DFT results

Formula; Symmetry; System; Method; Calculated band gap [eV]; experiment
Au2CuPbTe4; I-42m; -; HSE06; 0.0; -
thortveitite-type indium pyrosilicate; -; under biaxial strain of -1.5% in the (010) plane; DD-RSH-CAM; 6.7; -
RuPt; Pmma; -; HSE06; 0.0; -
Sc6RuSe2; P-62m; -; PBEsol+DMFT; 0.0; -
Nb2CoAl4; Cm; ferromagnetic (010) planes stacked antiferromagnetically; HSEsol; 0.0; -
Ga7AlSe5S3; P3m1; under biaxial strain of +1.5% in the (0001) plane; HSE06+D3; 1.9; -
Cu4In3Sn3Sb2; R3m; -; r²SCAN; 0.0; -
Fe3Co2; C2/c; -; HSEsol; 0.0; -
Cu2SiSe3; Cc; under biaxial strain of +1.5% in the (100) plane; LC-ωPBE; 6.0; -
TiSiC2; P63mc; -0.75% uniaxial strain along [11-20]; vdW-DF2; 1.2; -
InGaZnO4; R3m; +1% biaxial strain in the (10-10) plane; mBJ; 2.9; unstrained InGaZnO4 (R-3m): band gap = 3.5 eV (single crystal)
C10H10Ru; Pnma; under +1.5% shear between [100] and [001]; TASK; 4.2; -
HfRu4Zn2Ge; P4/mmm; -; HSE06; 0.0; -
Sr2Ti2O5; P4/mmm; -; PBEsol; 0.0; -
LaNa2BiS4; P-1; -; HSE06; 3.1; -
Cu2Ag7; P-31m; -; HSE03; 0.0; -